Q: What does r2SCAN, harmonic give for tetragonal Sc4Al2O (space group I4/mmm, tetragonal)?
A: The lowest optical phonon frequency ω_opt(Γ) in r2SCAN (< 0 if imaginary) is 132 cm⁻¹, the r2SCAN frequency of the highest-lying Γ phonon before the LO-TO correction is 525 cm⁻¹, the minimum r2SCAN phonon frequency at cell-doubling zone-boundary points (negative if imaginary) is 34 cm⁻¹, the softest unstable phonon frequency calculated with the r2SCAN functional (negative, or 0 if there is none) is 0 cm⁻¹, the ω_max (r2SCAN) is 525 cm⁻¹ and the first moment of the normalized r2SCAN phonon density of states is 239 cm⁻¹.